Computed values

| Crystal | Space group | Case | Method | Remark | Result |
|---|---|---|---|---|---|
| zinc-blende ZnS | F-43m | N migration by the interstitial mechanism, path: the lowest for long-range travel, charge -1 | DFT-HSE06 | not checked against measurements | migration energy 1.67 eV |
| the gas-phase protolysis RhF6 + HCOOH → Rh(HCOO)F5 + HF | - | - | PW6B95-D3(BJ)//ωB97X-D3(BJ) | the same calculation in ωB97M-V missed its lab check on activation energies | enthalpy of TS 2 of 3 at 298 K relative to the separated reactants, quartet surface 56.7 kJ/mol |
| clean GaP(110) surface | - | reaction H2Se(g) → SeH* + H* (dissociative adsorption; SeH goes to the Ga atom and H to the P atom) at two bonded surface atoms (bare Ga and bare P), cell area 1.25 nm² | r²SCAN+rVV10 | - | surface-normal dipole of the simulation cell at the TS minus that of the surface before reaction (positive outwards) 0.04 e Å; Δμ (outward, per cell), adsorbed products minus pre-step surface -0.13 e Å |
| one Ca atom on free-standing monolayer h-BN with a Stone-Wales defect | - | where it lands from below | r²SCAN+rVV10 | this method missed its lab check; the atom heals the defect | vertical displacement from the sheet midplane, upward positive -2.42 Å |
| zinc-blende GaAs | F-43m | Be on Ga's site next to a vacancy of As, net spin 1 μB at charge +1 and 0 μB at charge 0, in a metastable form at charge +1 and 0 | DFT-HSE06 | one charge is never the lowest (negative U); from an extrapolated curve; such values missed their lab check | ΔE_rel at q = +1, initial geometry q = 0 0.70 eV |
| non-crystalline In-Ga oxide of metal composition In:Ga = 1:1 | - | Ga atom (with a share of the trapped electrons; neighbours O at 1.87, 1.95 and 1.96 Å; nearest metal In at 3.06 Å; 1.57 Å from the defect) at an O vacancy (charge 0; the missing O was bonded to 3 In and 1 Ga; nearest metals Ga at 1.6 Å, In at 2.1 Å, In at 2.3 Å, In at 2.6 Å and In at 3.2 Å) | DFT-r2SCAN | a learned potential made the glass | change in atomic-sphere s occupancy Δns (same atom, with the defect minus without) 0.10 |
| HfO2(001) (monoclinic, fluorinated, bridging F: 7.6 nm⁻²) | - | C atom (bonded to 2 H, C and Zn, and to Hf of the surface) of intact adsorbed ZnEt2, surface concentration Γ = 0.95 nm⁻² | r²SCAN+rVV10 | one of several forms of this termination; the surface is metastable, as it has a lower form | bond length d(C-H) 1.10 Å; C-C bond distance 1.54 Å; bond length d(C-Zn) 2.02 Å; carbon–hafnium bond distance to the surface 2.64 Å; vertical distance above the highest heavy atom of the adsorbate-free surface 1.5 Å |
| the reaction COOH* → CO* + OH* on Al/Cu-terminated η2-CuAl(001) (axes b < c < a) | - | - | harmonic transition-state theory on optB88-vdW//rev-vdW-DF2 | the same calculation in rev-vdW-DF2 missed its lab check on barriers | 200 °C forward rate constant, log10(k/s⁻¹) 7.8; 300 °C forward rate constant, log10(k/s⁻¹) 8.7; 400 °C forward rate constant, log10(k/s⁻¹) 9.5; log10 of the site-normalized backward rate constant in s⁻¹ at unit coverages, 300 °C 4.3 |